Simulation summary

Compound & System & Theory & Calculated band gap [eV] \\
\hline
Sb2S3 & sheet, +2.4% biaxial strain in its plane & r2SCAN & 1.45 \\